First-principles data

[mBEEF] In₄S₅Te (space group C2/m): volume = 24.9 Å³/atom